{"formula": "amorphous HfO2 with 6.7 OH per nm², carrying the product of O-H* + WF6 → O-WF5* + HF", "case": "H2 adsorbed, 1.19 nm² cell, gas at 10 Pa", "xc": "transition-state theory on ωB97M-V//r2SCAN+rVV10", "remark": "not checked against measurements; one patch of a glass that a learned potential made; the precursor's own reaction is doubtful", "log10 of the equilibrium fractional coverage by the intact molecule, ignoring reactions (250 °C)": -7.7}
{"formula": "clean Cu(110)", "case": "HfCl4 adsorbed on a full inhibitor layer of aniline (bound by aniline → C6H6N* + ½ H2; 3.7 per nm²), A = 1.08 nm², P = 10 Pa", "xc": "transition-state theory on rev-vdW-DF2//r2SCAN+rVV10", "remark": "not checked against measurements; with estimated vibrations", "log10 of the equilibrium fractional coverage by the intact molecule, ignoring reactions (250 °C)": -9.2}
{"formula": "methylated amorphous SiO2 (a model of SiOCH), with 2.8 Si-CH3 and 1.4 OH per nm², carrying the product of O-H* + Mo(NMe2)4 → O-Mo(NMe2)3* + HNMe2", "case": "H2 adsorbed, 1.45 nm² cell, gas at 10 Pa", "xc": "transition-state theory on r2SCAN+rVV10", "remark": "not checked against measurements; a bond of the adsorbed molecule is much longer than in the gas; one patch of a glass that a learned potential made; the slab may have a lower form", "log10 of the equilibrium fractional coverage by the intact molecule, ignoring reactions (250 °C)": -9.1}
{"formula": "clean Ru(0001)", "case": "H2O adsorbed on a full inhibitor layer of 1-octanethiol (bound by OctSH → C8H17S* + ½ H2; 5.7 per nm²), A = 1.57 nm², P = 10 Pa", "xc": "transition-state theory on optB88-vdW//r2SCAN+rVV10", "remark": "r2SCAN+rVV10 missed its lab check on layers' densities and losses", "log10 of the equilibrium fractional coverage by the intact molecule, ignoring reactions (250 °C)": -9.4}
{"formula": "bare W(110)", "case": "H2O adsorbed on a full inhibitor layer of HCOOH (bound by HCOOH → CHO2* + ½ H2; 7.4 per nm²), 1.48 nm² cell, gas at 10 Pa", "xc": "transition-state theory on rev-vdW-DF2//r2SCAN+rVV10", "remark": "r2SCAN+rVV10 missed its lab check on layers' densities and losses", "log10 of the equilibrium fractional coverage by the intact molecule, ignoring reactions (250 °C)": -6.8}
{"formula": "pristine TiN(100)", "case": "MoCl5 adsorbed on a full inhibitor layer of benzoic acid (bound by PhCOOH → C7H5O2* + ½ H2; 5.6 per nm²), less one molecule per cell,, A = 1.78 nm², P = 10 Pa", "xc": "transition-state theory on rev-vdW-DF2//r2SCAN+rVV10", "remark": "not checked against measurements; each molecule is taken to wait as the bound ion; the adsorbed precursor is ionized, so this holds only at about one per cell; with estimated vibrations", "log10 of the equilibrium fractional coverage by the intact molecule, ignoring reactions (400 °C)": -1.9}